{"formula": "CsSrI3", "sg": "Cmcm", "xc": "r²SCAN+rVV10", "K0 [GPa]": 16}
{"formula": "PtNa2O2", "sg": "Immm", "xc": "GGA-PBE", "K0 [GPa]": 70}
{"formula": "Sn4Ni3", "sg": "C2/m", "xc": "r²SCAN", "K0 [GPa]": 113}
{"formula": "Ti4Co2AgIn4", "sg": "P2/m", "xc": "r²SCAN", "K0 [GPa]": 106}
{"formula": "MnGdB2", "sg": "Pnma", "xc": "r²SCAN", "K0 [GPa]": 120}
{"formula": "AlCdLu", "sg": "P-3m1", "xc": "r²SCAN", "K0 [GPa]": 71}
{"formula": "WBa3B2O9", "sg": "Cm", "xc": "r²SCAN", "K0 [GPa]": 65}
{"formula": "V2TaN2", "sg": "P63/mmc", "xc": "r²SCAN", "K0 [GPa]": 226}
{"formula": "In3Au7Pd2", "sg": "P4/mmm", "xc": "r²SCAN", "K0 [GPa]": 134}
{"formula": "Be3Sr4Si5", "sg": "P-6m2", "case": "no spin", "xc": "r²SCAN", "K0 [GPa]": 62}
{"formula": "CrNa2O4", "sg": "Cmcm", "xc": "r²SCAN", "K0 [GPa]": 45}
{"formula": "cubic Laves phase Rh2Y", "xc": "r²SCAN", "K0 [GPa]": 167}
{"formula": "CdRa2As2", "sg": "Ibam", "xc": "r²SCAN+rVV10", "K0 [GPa]": 39}
{"formula": "HfScB4", "sg": "P6/mmm", "xc": "r²SCAN", "K0 [GPa]": 224}
{"formula": "Ga2PtMg", "sg": "Cmcm", "xc": "r²SCAN", "K0 [GPa]": 105}
{"formula": "Sillén-type BaBiO2Br", "sg": "Cmcm", "xc": "r²SCAN+rVV10", "K0 [GPa]": 43}